Simulation summary

[B2GP-PLYP-D3(BJ)//ωB97X-D3(BJ)] reaction Zn(GeH₃)Cl(g) + e⁻ → ZnCl(g) + GeH₃⁻(g) (remark: not checked against measurements): 0 K thermochemical limit for the reaction = 1.45 eV
[DFT-HSE06] H interstitial near the interfaces of HfO₂ on SiO₂ on Si(001), 0.7 Å into the Si from interface 1, the upper (001) face of Si against SiO2, bonded to 2 Si at charge +1, bonded to 1 Si at charge -1 (remark: one site in one model; this method missed its lab check; includes rebonding): ΔQ (+1/-1) = 5.5 amu^½ Å
[DFT-r2SCAN] TiSi2 in Fddd, Si migration by the vacancy mechanism, self-diffusion, axes a < b < c: defect relaxation volume in the ground state = -0.2 Å³, transition-state relaxation volume = 3.0 Å³
[DFT-r2SCAN] amorphous InGaZnO₄ (a-InGaZnO₄), O atom (bonded to 1 In, 1 Ga and 1 Zn; to 2 In and 1 Zn without the defect; 3.65 Å from the defect) at an O vacancy (charge 0; the missing O was bonded to 2 In, 1 Ga and 1 Zn; nearest metals In at 2.0 Å, In at 2.1 Å, Ga at 2.4 Å, Zn at 2.4 Å and In at 3.2 Å) (remark: such values missed their lab check; a learned potential made the glass; the sign means little, as η is near 1): C_Q(¹⁷O) = 5.27 MHz, quadrupolar asymmetry parameter ηQ = 0.92
[PBE0-D3(BJ)//ωB97X-D3(BJ) (ωB97X-V for some structures)] the gas-phase oxidative addition MoCp(CO)(NO) + CH3CH2I → Mo(C2H5)CpI(CO)(NO) (remark: the same calculation in ωB97M-V missed its lab check on transition metals' reaction enthalpies): enthalpy change of the reaction at 298 K = -160.1 kJ/mol
[ωB97X-D3(BJ)] product complex of the vapor-phase ligand redistribution MoO₂F₂ + AlCl₃ → MoO₂ClF + AlCl₂F, singlet: molybdenum–fluorine distance for the bond that the reaction cleaves = 2.34 Å, MBO(Mo–F) for the bond broken during the reaction = 0.23, aluminum–chlorine distance for the bond that the reaction cleaves = 3.90 Å, MBO(Al–Cl) for the bond broken during the reaction = 0.00, Mo–Cl distance (bond formed in the reaction) = 2.22 Å, MBO of the Mo–Cl bond that forms in the reaction = 1.17
[scalar-relativistic Hartree-Fock] isolated Pd⁰–Lu⁰ atom pair, lowest electronic state found, spin-unrestricted (remark: unlike r2SCAN's): number of excess majority-spin electrons at a distance of 1 Å = 3, number of excess majority-spin electrons at a distance of 1.1 Å = 3
[PBEsol on HSE06 geometries] beta-gallium oxide in No. 12, Zn-on-Ga substitution (ZnGa), charge +1, spin 1, on the Ga site with 4 O at a mean 1.84 Å, about Cs symmetry, nucleus: Ga with 4 O at 1.82 to 1.87 Å, 3.22 Å from the atom with the most spin, mean of 2 alike: CQ(⁶⁹Ga) = 20.2 MHz, integrated spin magnetization in the atom's Voronoi volume = -0.001 electrons
[RPBE//rev-vdW-DF2] CH₂(ads) → CH(ads) + H(ads) on Si-terminated tetragonal WSi₂(112) (remark: not checked against measurements; the surface itself rearranges): reaction energy with each species adsorbed separately = -0.31 eV
[PBE0-D3(BJ)] gaseous As(NMe2)3: min. d(As-N) (central atom–ligand) = 1.843 Å, longest arsenic-nitrogen distance from centre to ligand = 1.865 Å, intrinsic atomic orbital charge on the central As = 0.90 e, q_Bader(As), central atom = 1.49 e
[DFT-r2SCAN] an extra Al atom in amorphous SiOₓ with x = 1.5, mean over cells' lowest sites (remark: not checked against measurements; the glass is a bond-switching model): (1+/0) donor level above the valence band = 1.31 eV
[HSE06 ΔSCF on r²SCAN+rVV10 geometries] clean (0001) face of Al₂O₃ in the alpha phase, Cl atom (bonded to Zr, and to Al of the surface; Cl-Zr 2.62 Å, Cl-surface Al 2.27 Å; one of 2 alike) of intact adsorbed ZrCl4, coverage 0.73 per nm² (remark: its lab check passed, but had no case like this): Cl 2p3/2 XPS binding energy referred to the vacuum level of the surface before adsorption and calibrated to a single measured peak = 204.61 eV
[DFT-r2SCAN] 4H-silicon carbide in No. 186, Ta-on-Si substitution (TaSi), on the quasi-cubic site of Si, net spin 0 μB at charge +1 and 1 μB at charge 0 (remark: this method missed its lab check): (1+/0) donor level above the valence band = 2.17 eV, donor ionization energy (1+/0) = 0.44 eV
[HSE06 on r²SCAN geometries] amorphous indium gallium zinc oxide with an atomic ratio of In:Ga:Zn = 1:3:6, Zn atom (neighbours O at 1.95, 1.99, 2.09, 2.13 and 2.43 Å; nearest metal Zn at 2.95 Å; 2.4 Å from the defect) at interstitial H (charge 0; as H on metal; nearest metals Zn at 1.8 Å, Zn at 2.4 Å, Ga at 2.7 Å, Ga at 2.8 Å and In at 3.3 Å) (remark: a learned potential made the glass; the structure isn't a minimum in HSE06; this form is never the stable one in HSE06): s-projected atomic spin population (PAW sphere) = -0.003 electrons, p spin population ρp inside the atom's PAW sphere = -0.002 electrons, on-site d spin population (PAW sphere) = 0.004 electrons
[HSE06-D3(BJ)//r²SCAN+rVV10] HfF₄(100) surface, reaction Hf* + 4 F* + CF3COOH(g) → Hf vacancy + HfF3(CF3COO)(g) + HF(g) at a top Hf atom (originally bonded to 6 F), 1.52 nm² cell (remark: r2SCAN+rVV10 missed its lab check on which materials etch): overall energy of reaction per atom etched = 3.48 eV
[r²SCAN+rVV10] tetragonal (P4mm) BaTiO₃(001) sandwiched between short-circuited Cr(001) electrodes, 17 cation planes thick, ending in TiO2, bcc Cr strained to fit the film, abrupt single-domain model, at the interface that the polarization points away from (remark: not checked against measurements): d(outermost film cations–first electrode plane) = 1.95 Å, buckling of the first electrode layer = 0.00 Å, net Bader charge on the half of the electrode adjacent to the interface = 3.14 e/nm², mean QTAIM charge of the outermost O atoms in the film = -1.26 e, maximum protrusion of film oxygen beyond the film's outermost cations = 0.08 Å
[ωB97M(2) with measured sublimation enthalpies and rev-vdW-DF2's formation energy of the solid] Ni(CH₂CHCH₂)₂(g) + 2 SiH₃N(CH₃)₂(g) → NiSi₂(s) + 2 CH₃CHCH₂(g) + 2 CH₃NCH₂(g) + 3 H₂(g) (remark: the same calculation in ωB97M-V missed its lab check): ΔH_rxn(298 K) = 0.91 eV
[ωB97M-V/C-PCM//B3LYP-D4] the aqueous cleavage of the Si-Ge bond of SiH(OH)2-GeH3 (a cluster model of SiGe) by F⁻, 3 further explicit waters, etchant at 1 mol/L, associative path (remark: this method missed its lab check; in ωB97M-V/SMD it lies below a neighboring minimum, so is no barrier from that side): ΔG‡(TS2) with respect to the separated reactants for Si–Ge bond scission at 25 °C = 12.7 kJ/mol
[CCSD(T)//ωB97X-D3(BJ)] gas-phase ion-pair formation e⁻ + PHMe → PMe⁺ + H⁻ + e⁻ (remark: not checked against measurements): 0 K thermochemical limit for the reaction = 11.34 eV
[B3LYP-D4/C-PCM] second intermediate in the aqueous cleavage of the Si-O bond of Si(OH)2F-OSi(OH)3 (a cluster model of SiO2) by H2O2 (keeping its O-O bond), 3 further explicit waters, etchant at 1 mol/L, associative path; at this point: adduct: Si-O bond distance (bond to the leaving group) = 1.844 Å
[rev-vdW-DF2] zirconium trialuminide in No. 139, (103)-oriented surface, outer planes as cut: Al/Al/Al/Al at depths of 0.0/0.4/0.8/1.2 Å, number 2 by rising energy of 2 such terminations, which differ deeper down, axes: 4.0 × 4.0 × 17.3 Å (remark: not checked against measurements): vacuum work function = 4.25 eV; vs experiment: ZrAl3 (phase not stated): work function = 3.31 eV (1400 K, approximate)
[DD-PBE0] V_O filled by one H in amorphous In-Zn-O, In:Zn = 1:1, mean over sites, Fermi level at the conduction band minimum, against ½O2 and ½H2 (remark: a learned potential made the glass; not checked against measurements): E^f (q = +1) = 2.86 eV
[DD-r²SCAN] bixbyite indium oxide in No. 206, Pd-on-In substitution (PdIn), in its lowest form at each charge (remark: not checked against measurements): relaxation volume of the defect with charge +1, electron chemical potential at the VBM = -6.4 Å³, defect relaxation volume in charge state +1 at EF = E_CBM = -0.7 Å³, rate of change of the formation energy with equibiaxial tensile strain in (001), charge +1, Fermi level at the top of the valence band = 74 meV/%, dE_f/dε for uniaxial stress ∥ [110] (ε > 0 in tension, q = +1, EF = E_VBM, min. over orientations) = 18 meV/%, formation energy change per unit tensile strain under [110] uniaxial stress, highest value over orientations, q = +1, EF at the valence band maximum = 33 meV/%
[LAK on r²SCAN geometries] amorphous indium gallium zinc oxide with an atomic ratio of In:Ga:Zn = 2:3:1, In atom (bonded to 6 O; 2.57 Å from the defect) at interstitial H (charge -1; as a hydroxyl; nearest metals Zn at 2.4 Å, In at 2.5 Å, In at 2.5 Å, In at 2.6 Å and In at 2.9 Å) (remark: such values missed their lab check, which had only other elements; a learned potential made the glass; metals trap two of the electrons, and in HSE06 such forms are almost never as stable as charge +1; includes a lasting rearrangement of the glass): nuclear quadrupole interaction constant C_Q(¹¹⁵In) = -292 MHz
[PBEsol on rescaled r²SCAN geometries] TiN in Fm-3m, S trapped at a vacancy of N (remark: not checked against measurements; the small cell strains the interstitial, raising its energy): log₁₀ cv for 50% S trapping at 100 °C (cv in vacancies per host atom) = -90.8, log₁₀ cv for 50% S trapping at 400 °C (cv in vacancies per host atom) = -50.0, log₁₀ cv for 50% S trapping at 800 °C (cv in vacancies per host atom) = -31.1
[rev-vdW-DF2//r²SCAN+rVV10] Pt(111), with a quarter layer of O in fcc hollows (2×2), reaction Ru(dmbd)(CO)3 → Ru(dmbd)(CO)2* + CO* (dissociative adsorption; dmbd = 2,3-dimethylbutadiene), 1.07 nm² cell (remark: not checked against measurements; its electronic state is in doubt): best-site reaction energy, separated reactants to product (best of the sites found) = -2.57 eV
[scalar-relativistic LDA] isolated Cu⁰–Ag⁰ atom pair, lowest electronic state found, head-on collision, by centre-of-mass energy (remark: not checked against measurements): minimum internuclear distance at a collision energy of 1 eV = 1.770 Å, minimum internuclear distance at a collision energy of 3 eV = 1.689 Å, minimum internuclear distance at a collision energy of 10 eV = 1.530 Å, minimum internuclear distance at a collision energy of 30 eV = 1.328 Å, minimum internuclear distance at a collision energy of 100 eV = 1.076 Å, minimum internuclear distance at a collision energy of 300 eV = 0.839 Å
[r²SCAN+rVV10] polar orthorhombic (Pca21) HfO2 with Al on 6.25% of the cation sites and compensating vacancies on 1.56% of the O sites, (111) film at +1% biaxial strain, one quasi-random Hf30Al2O63 cell, uniform polarization reversal with the polar and spacer layers swapping roles (remark: not checked against measurements): energy barrier for polarization reversal = 61.2 meV per formula unit, energy of the switched state relative to the initial state, with the dopant sites unchanged = 25.4 meV per formula unit, spontaneous polarisation along c, taken as half the switched charge = 42.2 μC cm⁻², spontaneous polarization in the film thickness direction = 24.3 μC cm⁻²
[LAK on r²SCAN geometries] amorphous indium gallium zinc oxide with an atomic ratio of In:Ga:Zn = 5:1:6, In atom (neighbours O at 2.11, 2.18, 2.24, 2.25 and 2.29 Å; H at 1.87 Å; nearest metal In at 3.07 Å; 1.87 Å from the defect) at an O vacancy holding two H (charge +2; as one H on metal and a hydroxyl; the missing O was bonded to 3 In; nearest metals In at 2.0 Å, In at 2.3 Å, In at 2.6 Å, In at 2.9 Å and In at 3.3 Å) (remark: such values missed their lab check, which had only other elements; a learned potential made the glass): nuclear quadrupole interaction constant C_Q(¹¹⁵In) = 179 MHz, quadrupolar asymmetry parameter ηQ = 0.39
[ωB97M-V/C-PCM//B3LYP-D4] Zr-O bond breaking by HF(aq) plus H₃O⁺(aq) in ZrO₂ modeled as a Zr(OH)₂F-OZr(OH)₃ cluster, 3 further explicit waters, etchant at 1 mol/L, its parts already together, a path on which the metal first binds the new group (remark: this method missed its lab check; the change with temperature is unreliable; the metal has fewer neighbors than in many solids, so may react far more easily than its film; the metal may hold too few waters; ωB97M-V's barriers on metals are below measured ones; forms with a further bridge, which can be much lower, were left out): log10 k (Eyring, per bond, k in s⁻¹, 80 °C, 1 M preassociated etchant) = 1.6
[HSE06//r²SCAN+rVV10] a rearranged form of amorphous Si3N4 with NH2 and NH, after adsorbing 6.9 HCl per nm², 1.16 nm² cell (remark: a rebuilt layer, which a real surface needn't reach; one patch of a glass that a learned potential made): E_VBM − E_vac for the upper half of the slab = -6.46 eV, conduction band minimum of the slab's upper half relative to vacuum = -1.17 eV
[PBEsol ΔSCF on r²SCAN geometries] a-HfO₂ with Ru(0001) top and bottom electrodes, Hf atom (bonded to 6 O at 2.01 to 2.23 Å; 3.1 Å into the amorphous HfO2 from the electrode's outer plane) in a stack (remark: atoms' shifts narrowly missed their lab check; one small model of the interface; the stack has a lower, rebuilt form; the shift's zero is unsure by a few tenths of an eV; the frozen core made Hf's shifts 21% too large in test molecules): Hf 4f XPS chemical shift referenced to the average binding energy of amorphous HfO₂ sites 3 to 5.5 Å from the metal = -0.16 eV, initial-state component of the Hf 4f BE shift (vs. mean BE 3–5.5 Å from the metal in a-HfO₂) = -0.09 eV, final-state screening component of the Hf 4f XPS shift relative to the mean line 3–5.5 Å into the amorphous HfO₂ from the metal = -0.07 eV